Simulation summary

formula	space group	system	method	lowest optical phonon at the zone centre (negative if imaginary) [cm⁻¹]
In2GaAlS6	R3	-	SevenNet-l3i5+D3(BJ) (machine-learned potential)	59.39
ReO3-type WO₃	-	(110) plane strained biaxially by +1.6%	WC	-328.2
1T-NbSe₂	-	(0001) plane strained biaxially by -0.5%	r2SCAN+rVV10	152.0
CaF2-type NiSi₂	-	-	RPBE	292.2
SiGe	Pmm2	(001) plane strained biaxially by +0.8%	Tersoff (force field)	125.6
L12 La₃In	-	-	DFT-PBEsol	45.47
SrB₆	Pm3̄m	-	DFT-PBEsol	160.1
MgZnSe₂	P3m1	(0001) plane strained biaxially by -0.8%	vdW-DF-cx	57.84